{"formula": "cubic SiC (3C, F-43m) with 3.12% of the silicon atoms replaced by tellurium (1.5×10²¹ cm⁻³)", "case": "neutral dopants in a periodic supercell, lattice constants fixed at the undoped r2SCAN values, -43m site symmetry, without SOC", "xc": "TASK on r2SCAN geometries", "remark": "not checked against measurements; another form is close in energy, and other methods may prefer it", "mean energy of the Te s level in the conduction band (above the valence band edge) [eV]": 3.77, "bottom of the Te s level in the conduction band (above the valence band edge) [eV]": 3.62, "top of the Te s level in the conduction band (above the valence band edge) [eV]": 3.87, "filling of the Te s level in the conduction band [%]": 0.0, "share on Te of the Te s level in the conduction band [%]": 28}